First-principles data

SrInClBr$_2$ in P2$_1$/m / r²SCAN / minimum first-shell coordination distance d$_{min}$ of Sr 2.944 Å / first-shell Sr bond distance (max.) 3.154 Å